Computed values

Q: What does PW91 give for LiRu3Si2 (P6/mmm)?
A: The density of states within about 0.2 eV of the Fermi level is 0.992 states/eV per atom, the spin polarisation near the Fermi level is 0.74 % and the largest spin moment on one atom is 0.424 μB.